First-principles data

## CaCu4Au (P-6m2), (30-31) surface
DFT (r2SCAN) results
surface energy: 1.2 J/m2

## MnAl2O4 (Pnma)
Boltzmann equation in r2SCAN+U results
share of the lattice thermal conductivity that is tunnelling between modes at 300 K by the Boltzmann equation in r2SCAN+U: 6.38 %
mean width of the phonons, as a share of their frequency, at 300 K by the Boltzmann equation in r2SCAN+U: 1.55 %

## NaSc2Se3 (P-3m1), spin-orbit: if heavy
DFT (r2SCAN) results
phonon-limited resistivity at 300 K along the best direction: 44.86 μΩ cm
ratio of the highest to the lowest resistivity by direction: 12.39
phonon-limited resistivity at 77 K by Ziman's formula in r2SCAN, with any correction for spin-orbit coupling: 9.88 μΩ cm
rise of the phonon-limited resistivity with temperature at 300 K in r2SCAN, with any correction for spin-orbit coupling: 0.362 % per K
Drude lifetime of the electrons at 300 K in r2SCAN, with any correction for spin-orbit coupling: 9.0 fs
plasma energy in r2SCAN, with any correction for spin-orbit coupling: 2.90 eV

## Nd2BiN2 (I4/mmm)
r2SCAN+rVV10 results
formation energy: -0.9 eV/atom

## Bi2S3 (R-3m)
hybrid DFT (HSE06) results
density-of-states mass of the electrons in HSE06: 0.30 mₑ
complexity factor of the electrons in HSE06: 1.4
electron mass in HSE06, in the lightest direction: 0.17 mₑ
electron mass in HSE06, in the heaviest direction: 1.22 mₑ
least vertical distance from the electrons' band to the next, near its edge, in HSE06: 1.43 eV
assured complexity factor of the electrons in HSE06: 1.4

## K5Li2Te2 (P4/nmm)
DFT (r2SCAN) results
bulk modulus: 7 GPa

## AgCd2AlS4 (I-42m), (001) surface plane
DFT (r2SCAN) results
surface energy: 0.6 J/m2

## Li2Hf3N4 (R-3m)
DFT (r2SCAN) results
density: 10.51 g/cm³
energy above competing phases: 40 meV/atom
cohesive energy: 6.18 eV/atom
states at Fermi level: 0.21 per eV per atom

## Ca2MgSiF2 (P63/mmc)
hybrid DFT (HSE06) results
calculated band gap: 1.3 eV

## MnRh2O4 (Fd-3m), temperature: 300
Boltzmann equation in the hybrid HSE06 results
mean width of the phonons, as a share of their frequency, at 300 K by the Boltzmann equation in HSE06: 0.30 %
share of the lattice thermal conductivity that is tunnelling between modes at 300 K by the Boltzmann equation in HSE06: 0.74 %

## Ca2ZnSiTe (P63/mmc), temperature: 300
Boltzmann equation in the hybrid HSE06 results
remark: k-mesh untested
mean lattice thermal conductivity at 300 K by the Boltzmann equation in HSE06: 3.66 W/(m K)
lattice thermal conductivity in its worst direction at 300 K by the Boltzmann equation in HSE06: 2.90 W/(m K)
ratio of the best direction's lattice thermal conductivity to the worst's at 300 K by the Boltzmann equation in HSE06: 1.39

## GaAl4Sb5 (Imm2)
r2SCAN+rVV10 results
lattice thermal conductivity in its best direction at 300 K by the Boltzmann equation in r2SCAN: 41.49 W/(m K)

## NaLiB2C2 (P-6m2)
DFT (r2SCAN) results
bulk modulus: 151 GPa

## NdAg3As (P21/m), spin polarization neglected
DFT (r2SCAN) results
formation energy: -0.5 eV/atom

## BaY2(O2)F6 (C2/m), (100) surface
r2SCAN+rVV10 results
surface energy: 0.6 J/m2

## Nb6SnAs (Pm-3)
r2SCAN+rVV10 results
volume: 18 Å³/atom

## LiHoMgWN4 (P21/c)
hybrid DFT (HSE06) results
remark: 4f levels left out
calculated band gap: 3.4 eV

## Dy6CdTiO12 (Cm), (22-1) surface plane
DFT (r2SCAN) results
surface energy: 1.1 J/m2

## GaSe2 (Pnnm)
vdW-DF-cx results
net magnetic moment: 0.0 μB/atom

## NiGeO3 (C2/m), temperature: 300
Boltzmann equation in the hybrid HSE06 results
remark: without scattering by spins
mean lattice thermal conductivity at 300 K by the Boltzmann equation in HSE06: 21.12 W/(m K)
lattice thermal conductivity in HSE06 at 300 K in the worst direction: 10.06 W/(m K)
ratio of the lattice thermal conductivity in HSE06 at 300 K in the best direction to that in the worst: 3.2

## Lu2CrThO8 (P-42m)
DFT (r2SCAN) results
bulk modulus: 159 GPa

## BaLaGa3O7 (Cmm2), (111) surface plane
DFT (r2SCAN) results
surface energy: 1.1 J/m2

## AgCuZnSiTe4 (Pc)
DFT (r2SCAN) results
volume: 28 Å³/atom

## NaSrMg (P3m1)
DFT (r2SCAN) results
volume: 36 Å³/atom